Calculated properties

## Hf2CrN3 (space group I4/mmm)
HSEsol results
net magnetic moment μ: 0.49 Bohr magnetons per atom

## Fe2CsSb2 (space group I4/mmm, #139)
HISS results
remark: doubtful: the cells may differ in a second way, such as a distortion that only some of them made, so their differences needn't come from the stated change
net magnetic moment μ: 1.11 Bohr magnetons per atom

## IrFe4, (110)-oriented film, thickness ≈ 9 Å, indexed as {310} in the underlying cubic cell, Mn substituted for the outermost Fe
hybrid DFT (HSE06) results
net magnetic moment μ: 2.79 Bohr magnetons per atom

## NiFe4, (10-11)-oriented film, thickness ≈ 8 Å, indexed as {733} in the underlying cubic cell, Cu substituted for the outermost Fe
GAM results
net magnetic moment μ: 2.10 Bohr magnetons per atom

## MoTa6, (10-11)-oriented film, thickness ≈ 8 Å, indexed as {653} in the underlying cubic cell, V substituted for the outermost Ta
DFT (r2SCAN) results
net magnetic moment μ: 0.27 Bohr magnetons per atom

## UOS (space group P4/nmm), (100) surface, 5.6 Å film
DFT-PBEsol results
net magnetic moment μ: 0.66 Bohr magnetons per atom

## CuNiCo5 (space group R3m, #160)
DFT (r2SCAN) results
net magnetic moment μ: 1.41 Bohr magnetons per atom

## Ce2O2S (space group P-3m1, #164)
HSE12s results
net magnetic moment μ: 0.40 Bohr magnetons per atom

## Ru2SnHfBa4O12 (space group R-3m, #166)
N12 results
net magnetic moment μ: 0.20 Bohr magnetons per atom

## CoRhCaP2 (space group I-4m2, #119), (100) surface plane, 7.8 Å slab
DFT (r2SCAN) results
net magnetic moment μ: 0.00 Bohr magnetons per atom

## Al8Ni4Co3Mn (space group I4/mmm, #139)
DFT (r2SCAN) results
net magnetic moment μ: 0.40 Bohr magnetons per atom

## RhRuCa2O6 (space group C2/m, #12)
BEEF-vdW results
net magnetic moment μ: 0.03 Bohr magnetons per atom

## FeGe2 (space group I4/mcm), (100) surface, 5.8 Å film
DFT-PBEsol results
net magnetic moment μ: 0.36 Bohr magnetons per atom

## Co7Nb2, (001)-oriented film, roughly 12 Å in thickness, outermost Co sites occupied by Cu
DFT-PBEsol results
net magnetic moment μ: 0.40 Bohr magnetons per atom

## MgFeIr2 (space group Fm-3m), (110) surface, 8.5 Å film
hybrid DFT (HSE06) results
net magnetic moment μ: 1.10 Bohr magnetons per atom

## AlCrTi4C2 (space group P-6m2, #187)
HISS results
net magnetic moment μ: 0.27 Bohr magnetons per atom